[PET-OMat-S (machine-learned potential)] ordered Hf0.5Zr1.5MoSi2 (#74): formation energy from the elements = -0.79 eV/atom
[PBEsol+DMFT] Fe3Co2PdNi6 (#25): largest long-lived d-shell local moment in the paramagnetic state = 2.581 Bohr magnetons, maximum equal-time d-shell moment = 2.781 Bohr magnetons
[GGA-PBEsol] LaAsS (Pnma): lattice parameter along the a axis = 17.49 Å, b-axis lattice constant = 3.932 Å, cell length c = 4.009 Å, mass per unit volume = 5.925 g/cc, average nearest-neighbor distance ⟨dNN⟩ = 2.776 Å
[HSE06 hybrid DFT] HfTi3C3Si (#160): formation energy from the elements = -0.92 eV/atom
[GGA-PBEsol] Cs2NaMnH6 (P-3m1), -1.5% biaxial strain in the (0001) plane: highest spin moment of any atom = 2.074 Bohr magnetons, magnetocrystalline anisotropy energy (positive for an easy axis) = -0.058 meV/atom, MAE per unit volume (positive for easy-axis anisotropy) = -0.521 MJ/m³, M_orb for the most magnetic atomic species = -0.016 Bohr magnetons, strain energy Es = 1.176 meV/atom, average in-plane stress (σxx + σyy)/2 (tensile > 0) = -0.562 GPa
[HSE06 hybrid DFT] InAl2BN4 (#10): computed VBM–CBM gap = 2.19 eV
[r2SCAN meta-GGA] CaBi4O6Br2 (#139) (remark: doubtful: it includes the strain energy of another functional's geometry): formation energy from the elements = -1.58 eV/atom
[HSE06 hybrid DFT] PbZn4SSe4 (#160) (remark: doubtful: it includes the strain energy of another functional's geometry): formation energy from the elements = -0.53 eV/atom
[HSE06+D3] ZrTeSe4 (C2/m): computed lowest direct band-gap energy E_dir = 1.044 eV, hole effective mass mh* harmonically averaged over directions = 0.214 mₑ
[HSE06 hybrid DFT] La3NbO7 (#63), +3.6% shear strain between [001] and [100]: computed VBM–CBM gap = 4.46 eV; vs experiment: unstrained La3NbO7 (phase not stated): band gap = 3.9 eV (powder)
[MN12-SX] Nb2MoReSe8 (#156), -1% biaxial strain in the (0001) plane: D(E) averaged from about 0.4 eV below to about 0.4 eV above EF = 0.374 states/eV per atom
[HSE06 hybrid DFT] ordered InAs0.2Sb0.8 (#65): computed VBM–CBM gap = 0.00 eV
[r2SCAN meta-GGA] Sb4Ta2O11 (P-1) (remark: doubtful: two programs disagree under PBEsol): hole effective mass mh* harmonically averaged over directions = 2.416 mₑ
[HSEsol] Sr3PbHf2O9 (#164): computed lowest direct band-gap energy E_dir = 4.897 eV, median photon energy of the optical transitions = 9.568 eV
[SevenNet-0 (machine-learned potential)] BaLiZnAl (#160) (remark: without LO-TO splitting): highest-frequency Γ mode without LO–TO splitting = 334 cm⁻¹
[HSE06 hybrid DFT] Na2ScBiSe2S2 (#10), +1.5% biaxial strain in the (001) plane: longest Se–X distance (X = first-shell neighbor) = 2.991 Å, strain component in the direction normal to (001) = -1.089 %